DFT results

formula; system; theory; remark; result
H-covered Si(001)-2×1; "reaction Si2H6(g) + H* → Si2H5* + H2(g) (exchange with a surface group; the molecule's Si atom gives one of its own H atoms to the leaving group, and takes the surface's) at a surface Ge atom next to Ge, 2.36 nm² cell"; rev-vdW-DF2//r²SCAN+rVV10; not checked against measurements; "energy of adsorption before reaction, with negative values for bound states -0.35 eV; reaction energy after desorption of the gaseous product, relative to the separated reactants -0.49 eV; reaction energy excluding product desorption (separated reactants to adsorbed products) -0.54 eV; energy cost of desorbing the gaseous product from the surface 0.05 eV"
gas-phase dissociative ionization e⁻ + NiCl2(cod) → NiCl(cod) + Cl⁺ + 2 e⁻; cod: 1,5-cyclooctadiene; ωB97M-V//ωB97X-D3(BJ); "not checked against measurements; the double hybrid and the other functionals disagree"; thermodynamic threshold (T = 0 K) 15.74 eV
e + Ni(CO)3(N2) → N2 + Ni(CO)3+ + 2e (dissociative ionization, gas phase); -; B2GP-PLYP-D3(BJ)//ωB97X-D3(BJ); "not checked against measurements; the double hybrid and the other functionals disagree"; thermodynamic threshold (T = 0 K) 10.27 eV
isolated system of one neutral aluminum atom and one neutral calcium atom; lowest-energy electronic solution found; scalar-relativistic r²SCAN; -; "HOMO energy at 1.6 Å -2.61 eV; HOMO energy at 1.8 Å -3.29 eV; HOMO energy at 2 Å -3.43 eV; HOMO energy at 2.2 Å -3.62 eV; HOMO energy at 2.4 Å -3.63 eV; HOMO energy at 2.6 Å -3.42 eV"
low quartz (silicon dioxide); Ag on the Si site, atoms exchanged with reservoirs of the pure elements; rev-vdW-DF2 with HSE06 band edges; "not converged with the cell's size; not checked against measurements"; "defect formation energy at mid-gap 10.94 eV; defect charge state q (E_F at midgap) -1 e"
free-standing (0001) film of 8 cation layers cut from layered hexagonal (P63/mmc) AlN; indices based on a 3.3 × 3.3 × 4.1 Å unit cell, bare surfaces; r²SCAN+rVV10; not checked against measurements; "mean QTAIM charge of the cations in cation plane 1 from the surface (top and bottom averaged) 2.41 e; mean QTAIM charge of the cations in cation plane 2 from the surface (top and bottom averaged) 2.45 e; mean QTAIM charge of the cations in cation plane 3 from the surface (top and bottom averaged) 2.45 e; mean QTAIM charge of the cations in cation plane 4 from the surface (top and bottom averaged) 2.45 e"
bare W(110); "TaCl5 adsorbed on a full inhibitor layer of butanethiol (bound by BuSH → C4H9* + S* + ½ H2; 2.7 per nm²), 1.48 nm² cell"; transition-state theory on rev-vdW-DF2//r²SCAN+rVV10; "not checked against measurements; it binds more strongly between the inhibitors; rates may be too high at low temperature; with estimated vibrations"; "Arrhenius E_des for intact molecular desorption at 400 °C 0.61 eV; log10 k_des (k_des in s⁻¹) for desorption of the intact molecule at 250 °C 10.7; log10 k_des (k_des in s⁻¹) for desorption of the intact molecule at 400 °C 12.1; log10 k_des (k_des in s⁻¹) for desorption of the intact molecule at 550 °C 12.9"
4H-SiC (P63mc) with Bi on 2.08% of the C sites (1.0×10²¹ cm⁻³); periodic array of neutral dopants, site beside 4 Si (hexagonal), at the undoped r2SCAN lattice, site symmetry 3m, no spin-orbit coupling; DFT-r2SCAN; "not checked against measurements; another form is close in energy, and other methods may prefer it"; E_F relative to the CB edge (undoped host, equal number of excess electrons, jellium countercharge) 0.332 eV
gaseous SI2; name: sulfur diiodide; ωB97M-V without VV10//ωB97X-D3(BJ); -; magnitude of the dipole moment 0.44 D
gas-phase formation of Ti(SiH3)Br3 and SiH3Br from TiBr4 and Si2H6 by silylation; -; r²SCAN-D4//ωB97X-D3(BJ); not checked against measurements; ΔH of reaction at 298 K 91.8 kJ mol⁻¹
SiF2CH3(ads) → CH3(ads) + SiF2(ads) on Ir(111); -; harmonic transition-state theory on r²SCAN+rVV10//rev-vdW-DF2; the same calculation in rev-vdW-DF2 missed its lab check on barriers; "base-10 logarithm of the forward reaction rate constant in s⁻¹ at 200 °C 9.0; base-10 logarithm of the forward reaction rate constant in s⁻¹ at 300 °C 9.5; base-10 logarithm of the forward reaction rate constant in s⁻¹ at 400 °C 9.9; common logarithm of the rate constant of the back reaction in s⁻¹ per site, at 300 °C and unit coverages 6.0"
amorphous MoO3 slab with a surface OH density of 4.1 per nm², modeling the native oxide on molybdenum; reaction O-H* + HfCp(OMe)3 → O-Hf(C5H5)(OMe)2* + MeOH (HfCp(OMe)3 = (cyclopentadienyl)trimethoxohafnium), supercell area of 1.46 nm²; rev-vdW-DF2//r²SCAN+rVV10; "r2SCAN+rVV10 missed its lab check on barriers; from a constrained structure, not a true saddle; one patch of a glass that a learned potential made"; energy of the transition state with respect to the separated reactants -0.84 eV